Al(CH3)3 adsorbed on Rh(111) precovered with 6.0 Cl per nm², 1.01 nm² cell | rev-vdW-DF2 (remark: this method missed its lab check on clean surfaces; the layer rearranges into a higher form than its reference, and a lower one may exist) | adsorption energy (negative if bound): -1.52 eV | change in adsorption energy from the clean surface (positive if weaker): 0.70 eV
EtOH adsorbed on bare TiN(111), ending in Ti, coverage 1.08 per nm², intact | r2SCAN+rVV10 (remark: this method missed its lab check; the slab's magnetism is unchecked; the slab's magnetism is probably much exaggerated; at best metastable, as a reacted form is lower in r2SCAN+rVV10) | adsorption energy (negative if bound): -1.17 eV
Hf(NMe2)4 adsorbed on bare Ge(100), with buckled dimers (p(2×2)), coverage 0.78 per nm², intact | RPBE-D3//r2SCAN+rVV10 (remark: the same calculation in r2SCAN+rVV10 missed its lab check) | adsorption energy (negative if bound): -1.95 eV
Si-terminated MoSi2(10-11) slab (hexagonal bulk structure) with MoOBr4 adsorbed | optB88-vdW//rev-vdW-DF2 (remark: the same calculation in rev-vdW-DF2 missed its lab check; the surface itself rearranges) | adsorption energy (negative if bound): -3.46 eV | formation energy (against Mo(s), HBr(g), H2O(g) and H2(g)): -4.87 eV
RuO4/hydroxylated bixbyite Y2O3(111), bridging OH density 3.1 nm⁻², coverage 0.52 per nm², intact | HSE06-D3//r2SCAN+rVV10 (remark: not checked against measurements; the gap nearly closes, so it's sensitive to the cell and method) | adsorption energy (negative if bound): -1.31 eV
benzotriazole adsorbed on α-quartz SiO2(0001) with 9.7 geminal silanols per nm², coverage 0.70 per nm², intact | RPBE-D3//r2SCAN+rVV10 (remark: the same calculation in r2SCAN+rVV10 missed its lab check) | adsorption energy (negative if bound): -0.65 eV
atomic F adsorbed on Si(111), with one Cl on each top Si atom, coverage 0.87 per nm² | rev-vdW-DF2//r2SCAN+rVV10 (remark: not checked against measurements; a bond of the surface opens) | adsorption energy (negative if bound): -3.07 eV | adsorption energy (against half a free F2 molecule): -1.89 eV
CoCp2 adsorbed on fluorinated wurtzite ZnO(10-10), with 11.9 F per nm², coverage 0.75 per nm², intact | r2SCAN+rVV10 (remark: not checked against measurements; a self-trapped state could be lower; the gap nearly closes, so it's sensitive to the cell and method; the surface is metastable, as it has a lower form) | adsorption energy (negative if bound): -1.92 eV
NH/hydroxylated m-HfO2(-111), OH density 2.3 nm⁻² terminal and 2.3 nm⁻² bridging, coverage 0.76 per nm², intact | RPBE-D3//r2SCAN+rVV10 (remark: not checked against measurements) | adsorption energy (negative if bound): -1.86 eV
Ru(tmm)(CO)3 adsorbed on Ru(0001) precovered with 3.1 tmm per nm², 1.59 nm² cell, tmm: trimethylenemethane | optB88-vdW//rev-vdW-DF2 (remark: the same calculation in rev-vdW-DF2 missed its lab check on clean surfaces) | adsorption energy (negative if bound): -0.66 eV
WF6 on a Si0.5Ge0.5(100) slab with Si-bound OH and Ge-bound H on each dimer, on alternating sides of the row, coverage 0.82 per nm², intact | HSE06-D3//r2SCAN+rVV10 (remark: not checked against measurements; one random arrangement of the alloy) | adsorption energy (negative if bound): -0.59 eV
CH3C(CH2)CH3 adsorbed on N-terminated ε-TaN(10-11) | rev-vdW-DF2 (remark: this method missed its lab check) | adsorption energy (negative if bound): -1.93 eV | formation energy (against CH4(g) and H2(g)): 1.37 eV